Cu solute atom at the [001] symmetric tilt Σ5 (310) grain boundary in face-centred cubic Al, solute at the most compressed Al site of the GB, 1 atom per 1.01 nm² by DFT-r2SCAN (remark: this method missed its lab check) => E_seg relative to a substitutional site in bulk Al (negative if bound) 0.03 eV
magnesium at the coincidence-lattice interface of aluminum (111) with the titanium-terminated (111) face of TiN, 1 solute per 0.90 nm², 13:12 surface unit cell match, twist angle 16.1°, TiN strain -1.7% and -1.7% by RPBE (remark: not checked against measurements; an idealized interface, with no sites tried inside the TiN) => impurity segregation energy from substitutional solution in bulk aluminum, energetically most favourable site (negative if bound) -0.15 eV